Formula	Method	Remark	Result
interface of AlP with AlAs, (001) orientation, at the in-plane lattice constant of AlP₀.₇₅Sb₀.₂₅	HSE06 with spin–orbit coupling	-	band offset CBM(AlAs) − CBM(AlP) 0.409 eV; band offset VBM(AlP) − VBM(AlAs) -0.364 eV; computed Eg(AlP) 1.908 eV; computed Eg(AlAs) 1.953 eV
interface of CaHfO₃ with YScₓLu₁₋ₓO₃ (x = 0.75), (001) orientation, at the in-plane lattice constant of YSc₀.₇₅Lu₀.₂₅O₃	a dielectric-dependent hybrid with spin–orbit coupling	this method failed a lab check: barrier for electrons	band offset CBM(YSc₀.₇₅Lu₀.₂₅O₃) − CBM(CaHfO₃) 0.543 eV